Calculated properties

formula	case	method	remark	+2/0 transition level depth below the conduction band edge, from the global-minimum site of each charge state [eV]
low-density a-InGaZnO₄ containing one V_O, ρ = 5.53 g cm⁻³	168-atom sample no. 8	DFT (r2SCAN)	a learned potential made the glass; not checked against measurements; the RPA puts such levels lower in energy	-0.08